Computed values

Crystal	Space group	System	Theory	Result
CoF4Mn	-	film with its surfaces parallel to the (100) planes, ~10 Å thick ({110} of the parent tetragonal lattice), outermost F replaced by Br	HSE03	magnetic moment per atom 1.33 μB per atom
Mo4ReS10	Cm, monoclinic	freestanding sheet, 2-layer	PBE+D3(BJ)	average distance from each atom to its closest neighbor 2.395 Å; vertical distance between the top and bottom atoms 9.217 Å; mean spacing of neighbouring layers 6.013 Å